- AlAsInP (Pmm2), +1.5% [001] uniaxial strain: r2SCAN+D3(BJ) strain energy per atom 1.146 meV/atom, stress along the uniaxial loading direction (positive for tension) 1.044 GPa
- Al2GaInP4 (Amm2), biaxially strained by +0.5% in the (001) plane: PET-OMAD-S (machine-learned potential) strain energy per atom 0.352 meV/atom, mean in-plane stress σ∥ (positive = tensile) 0.523 GPa